ScTaN2 (P63/mmc): theory against experiment

### Lattice constant a
| source | value | notes |
|---|---|---|
| PBE | 3.072 Å | calculated |
| PBEsol | 3.048 Å | calculated |
| r2SCAN | 3.064 Å | calculated |
| expt. | 3.053 Å | ScMN2-type (inverse MAX phase), powder X-ray diffraction |

### Lattice constant c
| source | value | notes |
|---|---|---|
| PBEsol | 10.52 Å | calculated |
| r2SCAN | 10.62 Å | calculated |
| PBE | 10.61 Å | calculated |
| expt. | 10.569 Å | ScMN2-type (inverse MAX phase), powder X-ray diffraction |